Calculated properties

compound; space group; method; formation energy per atom [eV/atom]
ordered PbHf₀.₅Ti₀.₅O₃; P4/mmm, #123; MACE-MPA-0 (machine-learned potential); -2.6